Within r²SCAN, the (10-10) surface of Sr3Rh(CN)3 (P63/m) is found to have a surface energy of 0.57 J/m2. The (1 0 2) facet of Ta5W3 (P4/mmm) was studied in r2SCAN+rVV10, where its work function equals 4.22 eV.